cubic Y2O3, missing O atom adjacent to a missing O atom (v_{O}–v_{O}), charge -1, spin 1/2, about C2 symmetry, nucleus: Y with 6 O at 2.24 to 2.38 Å, 3.95 Å from the atom with the most spin, mean of 2 alike by hybrid DFT (HSE06) (remark: hardly checked against measurements for such a metal; the orbital term is left out, and may be large; the isotropic part lacks core polarization) => isotropic HFCC of ⁸⁹Y -3.25 MHz, Y-89 axial HFCC b (A∥ = a_iso + 2b) -1.10 MHz